Task: estimate the r²SCAN result for hexagonal ThRh2 (P63/mmc).
Answer: average volume of thorium atoms by Bader partitioning 19.1 Å^3 and average volume of rhodium atoms by Bader partitioning 18.8 Å^3

Q: What does r²SCAN give for monoclinic KYGe2O6 (C2/c)?
A: The occupation n_3p per K atom is 6.0, the occupied K 3p band centre relative to the VBM is -10.78 eV, the occupation n_4d per Y atom is 1.2, the occupied Y 4d band centre relative to the VBM is -2.28 eV, the occupation n_4s per Ge atom is 0.6 and the occupied Ge 4s band centre relative to the VBM is -6.85 eV.

Q: What does r2SCAN+rVV10 give for monoclinic Ca2YMgTe4 (P2/m)?
A: The calculated VBM–CBM gap is 0.00 eV.

Task: estimate the r²SCAN result for tetragonal ScMg4Pt15 (P4/mmm).
Answer: wavelength of the dip in R(λ) 620 nm and reflectance at the dip minimum 57 %

Q: What does r²SCAN give for orthorhombic CeAgPa2O8 (F222)?
A: The Ag spin moment magnitude (with SOC) is 0.43 μ_B.

Q: What does r²SCAN give for triclinic AgCu2RuF8 (P-1)?
A: The shortest Cu–F bond length is 1.88 Å, the shortest Ru–F bond length is 1.97 Å and the shortest Ag–F bond length is 2.28 Å.

Task: estimate the r²SCAN result for orthorhombic Ti6Nb5Pd (Immm).
Answer: electric field gradient Vzz at Pd -0.42 ×10²¹ V/m², EFG asymmetry parameter η at the Pd site 0.50, magnitude of CQ(Pd) 6.65 MHz and highest-frequency Pd NQR line 1.91 MHz

Task: estimate the r2SCAN+rVV10 result for rhombohedral NbHPo2 (R3m).
Answer: avg. Bader charge (Nb) 1.25 e, avg. Bader charge (H) -0.49 e and avg. Bader charge (Po) -0.38 e